Simulation summary

r2SCAN meta-GGA run on FePd8In2 (space group Immm) finished: shortest Fe–Pd distance = 2.70 Å, minimum Pd–Pd interatomic distance = 2.70 Å, shortest Pd–In distance = 2.72 Å
r2SCAN meta-GGA run on Ag5Ga5Sr2 (space group Pmmm) finished: shortest Ag–Ga distance = 2.72 Å, shortest Sr–Ag distance = 3.16 Å
r2SCAN meta-GGA run on Sc3MgC (space group Pm-3m) finished: shortest Sc–C distance = 2.30 Å, shortest Sc–Mg distance = 3.26 Å
r2SCAN meta-GGA run on Al3RhY2 (space group R-3m) finished: shortest Rh–Al distance = 2.71 Å, shortest Y–Al distance = 3.17 Å
r2SCAN meta-GGA run on Ir3La2Ru (space group P63/mmc) finished: shortest Ru–Ir distance = 2.71 Å, shortest La–Ir distance = 3.16 Å
r2SCAN+rVV10 run on C28H24N4O14S6 (space group P-1) finished: shortest C–S distance = 1.76 Å
r2SCAN+rVV10 run on BaS2Se (space group C2/c) finished: shortest Se–S distance = 2.24 Å, shortest Ba–S distance = 3.13 Å
r2SCAN+rVV10 run on C36H30Br2MnO2P2 (space group P1) finished: shortest H–C distance = 1.08 Å, minimum C–C interatomic distance = 1.38 Å, shortest P–O distance = 1.51 Å, shortest Mn–O distance = 2.02 Å, shortest Mn–Br distance = 2.46 Å
r2SCAN meta-GGA run on Hf3MgPd4 (space group P4/mmm) finished: shortest Hf–Pd distance = 2.83 Å, shortest Mg–Pd distance = 2.86 Å
r2SCAN+U run on Mn2O8PaY (space group C2) finished: shortest Mn–O distance = 1.86 Å, shortest Pa–O distance = 2.10 Å, shortest Y–O distance = 2.21 Å
r2SCAN meta-GGA run on As2Mg2O5 (space group P-1) finished: shortest As–O distance = 1.74 Å, shortest Mg–O distance = 1.97 Å
r2SCAN+rVV10 run on C5H17N2NaO11P2 (space group P-1) finished: shortest Na–O distance = 2.36 Å
r2SCAN+U+rVV10 run on C6H12MnO14P2 (space group P-1) finished: shortest H–O distance = 0.97 Å, shortest H–C distance = 1.08 Å, shortest C–O distance = 1.24 Å, minimum C–C interatomic distance = 1.33 Å, shortest P–O distance = 1.48 Å, shortest Mn–O distance = 2.10 Å
r2SCAN meta-GGA run on Ru3Sc2Zr (space group P4/mmm) finished: shortest Sc–Ru distance = 2.77 Å, shortest Zr–Ru distance = 2.77 Å
r2SCAN meta-GGA run on AlNiPt2 (space group P4/mmm) finished: shortest Pt–Al distance = 2.64 Å, shortest Pt–Ni distance = 2.64 Å
r2SCAN+rVV10 run on C7H7ClO2S (space group P21/c) finished: shortest C–H distance = 1.08 Å, shortest C–O distance = 1.36 Å, shortest C–S distance = 1.71 Å, shortest C–Cl distance = 1.80 Å